According to r²SCAN molecular dynamics, the recoil ejection of F from the surface of α-cristobalite SiO2(101) with 4.9 F per nm² (kick 50° from the outward normal at a random open azimuth to the F atom, which has 1 F-Si bond to the surface and is outermost, 1.63 nm² cell at 0 K, one trajectory after a recoil of 8.901 eV) has a potential energy change at 10.42 fs of 3.48 eV, a potential energy change at 26.93 fs of 6.31 eV, a potential energy change at 54.54 fs of 7.27 eV, a potential energy change at 78.94 fs of 7.28 eV and a potential energy change at 106.19 fs of 7.20 eV.

According to r²SCAN molecular dynamics, one impact of a neutral 15 eV Ar atom on clean TiN(100) surface (normal incidence, aimed 0.1 Å from the highest atom (N), path passing 0.10 Å from N at the top and 0.10 Å from Ti 2.2 Å below the top, slab at 0 K, depth below the host's highest atom (negative above)) (remark: one trajectory, not a mean) has a potential energy change at 1.3 fs of -0.03 eV, a potential energy change at 8.9 fs of 0.08 eV, a potential energy change at 16.7 fs of 1.13 eV, a potential energy change at 25.2 fs of 5.11 eV, a potential energy change at 44.6 fs of 10.13 eV and a potential energy change at 47.2 fs of 10.44 eV.

According to r²SCAN molecular dynamics, the recoil ejection of Ga from the surface of GaN(0001) with 0.75 ML F (three per four top-layer Ga atoms) (kick along the outward normal to Ga, 3 Ga-N and 2 Ga-F bonds to the surface, 1.78 Å below the highest atom, 1.05 nm² cell at 0 K, one trajectory at 15.05 eV recoil) has a potential energy change at 71.83 fs of 7.78 eV, a potential energy change at 82.99 fs of 8.48 eV, a potential energy change at 97.5 fs of 8.49 eV, a potential energy change at 113.29 fs of 9.15 eV and a potential energy change at 126.86 fs of 9.31 eV.

According to r²SCAN molecular dynamics, the recoil ejection of SiHO from the surface of Si0.5Ge0.5 (100) (2×1) dimer-reconstructed surface, one H per dimer atom, with 1.6 extra O/nm² (single trajectory, E_recoil = 10.34 eV, SiHO with its bridging ligands kicked collectively along the outward normal, 2 Si–Ge + 1 O–Si bonds to the surface, Si depth 1.36 Å below the top atom, cell area 1.22 nm², 0 K) has a potential energy change at 93.61 fs of 7.25 eV and a potential energy change at 115.81 fs of 7.50 eV.

According to r²SCAN molecular dynamics, the recoil ejection of F from the surface of initially bare Mo(100), then modified (added F: 5.1 per nm²) (kick along the outward normal to the F atom, which has 2 F-Mo bonds to the surface and is outermost, 0.79 nm² cell at 0 K, one trajectory after a recoil of 6.045 eV) (remark: the fragment may still share charge with the slab where its flight was stopped) has a potential energy change at 7.06 fs of 0.94 eV, a potential energy change at 15.05 fs of 2.33 eV, a potential energy change at 22.84 fs of 3.28 eV, a potential energy change at 33.9 fs of 4.07 eV and a potential energy change at 46.8 fs of 4.46 eV.

According to r²SCAN molecular dynamics, the recoil ejection of HfCl from the surface of HCl-modified a-HfO2 (0.8 HCl per nm² added to the bare surface) (HfCl with 5 Hf-O bonds to the surface given 25.37 eV of translational energy straight out along the normal, its Hf starting 2.21 Å under the highest atom, single run in a 1.19 nm² cell at 0 K) (remark: may be off, as the trajectory didn't conserve energy well; a learned potential made the glass) has a potential energy change at 244.3 fs of 16.24 eV, a potential energy change at 283.3 fs of 16.20 eV, a potential energy change at 322.3 fs of 17.34 eV and a potential energy change at 378.46 fs of 18.14 eV.

According to r²SCAN molecular dynamics, the recoil ejection of SiBr from the surface of Si(111):H (1 H per top Si) after H → Br exchange at 0.9 sites/nm² (one run with SiBr recoiling as a unit at an initial 18.78 eV along the outward normal, bound to the surface by 3 Si–Si bonds, its Si starting 2.26 Å below the uppermost atom, 1.15 nm² supercell at 0 K) has a potential energy change at 73.42 fs of 8.98 eV, a potential energy change at 87.69 fs of 10.02 eV and a potential energy change at 100.46 fs of 10.48 eV.

At the r²SCAN molecular dynamics level, one impact of a neutral 25 eV Ar atom on restructured bare β-Si3N4(0001) surface (0° incidence, aimed 0.1 Å from the midpoint of the widest opening between the uppermost atoms, line of flight 0.24 Å from a N atom lying 1.7 Å beneath the top and 1.54 Å from a Si atom lying 1.9 Å beneath the top, T_slab = 0 K, depths below the topmost host atom (negative above)) (remark: one trajectory, not a mean) shows a potential energy change at 243.5 fs of 4.64 eV.